Computed values

Calculations on polar orthorhombic (Pca21) HfO2 with Y on 6.25% of the cation sites and Ta on 6.25% of the cation sites ((001) film at 0% biaxial strain, one quasi-random Hf28Y2Ta2O64 cell, uniform polarization reversal through the tetragonal structure) with DFT (PBEsol) (remark: not checked against measurements) yield a ferroelectric switching energy barrier of 67.7 meV per formula unit, an energy of the switched state relative to the initial state, with the dopant sites unchanged of -3.5 meV per formula unit and a c-axis spontaneous polarization, half the polarization change on switching of 53.7 μC/cm2.

With r²SCAN+rVV10//rev-vdW-DF2, we obtain for CH2 on Rh(100) (remark: the same calculation in rev-vdW-DF2 missed its lab check) a formation energy referenced to gas-phase CH4 and H2 of 0.46 eV.

With r²SCAN+rVV10, we obtain for a lone Rh ad-atom directly on InP(110), with no layer in between (including reactions with the surface) (remark: this method missed its lab check; it reacts with the surface, and a lower structure may well be missing) an atomic binding energy to the surface, referenced to the atom in vacuum (positive if bound) of 4.81 eV.

With binary-encounter-Bethe (BEB) theory on G0W0 levels//ωB97X-D3(BJ), we obtain for gaseous ZnCl2 (name: zinc dichloride) (remark: this method missed its lab check) a maximum total electron ionization cross section σ_max of 9.39 Å².